the gas-phase dissociative ionization e⁻ + HfCl3(SMe) → HfCl3 + SMe⁺ + 2 e⁻ by r2SCAN-D4//ωB97X-D3(BJ) (remark: not checked against measurements) → thermodynamic threshold (T = 0 K) 12.89 eV
C interstitial at the asymmetric Σ27 (1 -4 1)/(-11 -4 5) grain boundary in bcc Mo (θ = 35.4°), site no. 36 of 67 in order of increasing energy from a machine-learning potential, 0.79 solutes per nm² by r2SCAN + Landauer transport (remark: this method missed its lab check on pure metals' clean boundaries) → excess specific resistance relative to the clean boundary 0.039 fΩ m², RA 0.983 fΩ m², ⟨R⟩ for electrons impinging from the (1 -4 1) grain 54.9 %, ⟨R⟩ for electrons impinging from the (-11 -4 5) grain 54.2 %, Landauer–Büttiker conductance per unit area 0.5546 ×10¹⁵ S/m²
bare Pt(111), C atom (in C8H10O2Ru; bonded to 3 C and Ru; one of 2 alike) of the adsorbed product of the step Ru(dmbd)(CO)3 → Ru(dmbd)(CO)2* + CO* (dmbd = 2,3-dimethylbutadiene), coverage 0.94 per nm² by RPBE ΔSCF on r2SCAN+rVV10 geometries (remark: its lab check passed, but had no case like this; the program warned about the relaxation's electronic state; the product may have lower forms; a charge-transfer final state, so the main line may lie higher) → C 1s binding energy (referenced to the Fermi level, calibrated to one measured line) 284.57 eV
polar Pca2₁ phase of Hf<sub>0.5</sub>Zr<sub>0.5</sub>O<sub>2</sub> with 6.25 cat.% Ba and compensating vacancies on 3.12% of O sites, coherently strained (111) film, -2% biaxial, disorder represented by one Hf<sub>15</sub>Zr<sub>15</sub>Ba<sub>2</sub>O<sub>62</sub> quasirandom cell, single ferroelectric domain, 1-axis long, 3-axis parallel to the fluorite-referenced polarization by PBEsol (remark: not checked against measurements) → effective d<sub>33</sub> of a film clamped by its substrate, along the film normal -18.96 pm/V
gas-phase ion-pair formation e⁻ + Si(iBu)Cl2 → SiCl2⁻ + iBu⁺ (rearranged) + e⁻ by CCSD(T)//ωB97X-D3(BJ) (remark: not checked against measurements) → thermodynamic threshold (T = 0 K) 7.36 eV
gaseous MoCp2F2, name: bis(cyclopentadienyl)difluoromolybdenum by ωB97M-V without VV10//ωB97X-D3(BJ) (remark: not checked against measurements) → static isotropic electronic polarizability α<sub>iso</sub> 20.5 Å3
hydroxylated α-cristobalite SiO<sub>2</sub>(101) (single silanols, 4.9 OH/nm²), surface O atom (bonded to Si, and to Hf of the adsorbate; 0.3 Å below the adsorbate-free surface's top heavy atom) beside reacted Hf(OiPr)4 (turned into C12H29HfO4 (with H from the slab, on O)), surface coverage 0.61 nm⁻² by r2SCAN ΔSCF on r2SCAN+rVV10 geometries (remark: its lab check passed, but had no case like this; other products may be lower) → BE(O 1s) relative to E<sub>vac</sub> of the surface prior to adsorption (single-line experimental calibration) 535.96 eV, ΔBE(O 1s) vs. the substrate peak -2.01 eV, initial-state component of the O 1s binding energy shift with respect to the substrate line -1.38 eV, O 1s XPS shift due to final-state effects, measured from the substrate's own peak -0.63 eV
the reaction CH3CH(CH3)CH3* → CH3C(CH3)CH3* + H* on N-terminated ε-TaN(10-11) by r2SCAN+rVV10//rev-vdW-DF2 (remark: not checked against measurements) → reaction energy for separately adsorbed reactants and products -0.65 eV
Ga in place of one Co atom in the top plane of the ferromagnetic Co(0001) surface by rev-vdW-DF2 (remark: this method missed its lab check on pure metals) → substitution energy of Ga for Co (Ga referenced to gas-phase GaH<sub>3</sub> minus 3/2 H<sub>2</sub>, Co to ferromagnetic bulk Co) -2.73 eV, segregation energy ΔE<sub>seg</sub> referenced to a like site 4.0 Å beneath the surface (negative values favour this site) -0.88 eV
InP [F-43m], coherent twin boundary on (111), a rotation twin, under 2% tensile biaxial strain in the plane, repeated every 34 Å by HSE06 on r2SCAN geometries (remark: not checked against measurements; a shift away from the gap comes only from the repetition) → calculated bandgap narrowing -0.017 eV, ΔE<sub>v</sub> relative to the perfect crystal -0.005 eV, CBM shift relative to the perfect crystal 0.011 eV
gas-phase reaction MoOF⁻ → MoF⁻ + O by ωB97M-V//ωB97X-D3(BJ) (remark: not checked against measurements; a ground state's spin is unsure) → fragmentation energy at 0 K 6.82 eV
an extra H atom in amorphous Ta50N32O18, mean over cells, without zero-point energy by RPBE on rescaled r2SCAN geometries (remark: not checked against measurements; a learned potential made the glass) → E<sub>sol</sub> (most stable site, per atom, vs. H<sub>2</sub> gas) -0.36 eV
amorphous InGaZnO<sub>4</sub> generated with a cooling rate of 3 K/ps, O atom (neighbours Ga at 1.82 Å (which has 3 O), In at 2.12 Å (5 O), In at 2.43 Å (6 O); 3.49 Å from the defect) at an O vacancy holding one H (charge 0; as H on metal; the missing O was bonded to 2 In, 1 Ga and 1 Zn; nearest metals Zn at 1.9 Å, Ga at 1.9 Å, In at 2.0 Å, In at 2.4 Å and Zn at 3.2 Å) by LAK on r2SCAN geometries (remark: not checked against measurements; a learned potential made the glass; it may ionize in a larger cell; this form is never the stable one in HSE06) → ¹⁷O a<sub>iso</sub> -46.7 MHz, principal value of A(¹⁷O) with the smallest magnitude -31.1 MHz, ¹⁷O hyperfine principal value (intermediate in magnitude) -31.6 MHz, ¹⁷O hyperfine principal value (largest in magnitude) -77.4 MHz
Cu<sub>4</sub>MgY [No. 216], r²SCAN geometry by LAK + Boltzmann transport with a constant mean free path (remark: not checked against measurements) → three-axis average of the transverse orbital MR at a field-mean free path product of 100 T nm 0.87 %, three-axis average of the transverse orbital MR at a field-mean free path product of 1000 T nm 28 %, longitudinal orbital magnetoresistance Δρ/ρ at Bℓ = 100 T nm, averaged over three axes 0.39 %, longitudinal orbital magnetoresistance Δρ/ρ at Bℓ = 1000 T nm, averaged over three axes 9.0 %
hexafluorobutadiene adsorbed on Ir(111), with a quarter layer of O in fcc hollows (2×2), coverage 0.98 per nm², reacted: split into F (on Ir) and C4F5 (on Ir and O), 1 C-F bond opened by vdW-DF2 (remark: not checked against measurements; other products may be lower) → reactive adsorption energy relative to the gas-phase molecule (negative = exothermic) -1.83 eV
gallium nitride, Zn<sub>Ga</sub>, charge 0, spin 1/2, about Cs symmetry, nucleus: Ga with 4 N at 1.93 to 1.96 Å, 5.0 Å from the atom with the most spin, mean of 2 alike by HSE06 (remark: the isotropic part lacks core polarization) → smallest-magnitude principal value of the ⁶⁹Ga hyperfine tensor -17.1 MHz, ⁶⁹Ga principal hyperfine coupling constant (second largest in magnitude) -26.0 MHz, ⁶⁹Ga principal hyperfine coupling constant (largest in magnitude) -27.0 MHz